DFT results

DFT (r2SCAN) gives H at a substitutional site in diamond (carbon) (remark: the spin is unsure) an on-site magnetic moment of H in the -2 charge state, integrated over the PAW sphere of 0.00 μ_B.